Computed values

Within r2SCAN meta-GGA, the Sr$_2$Pd$_3$In (01$\bar{1}$5) surface [R$\bar{3}$m] is found to have a surface energy σ of 0.83 J/m^2.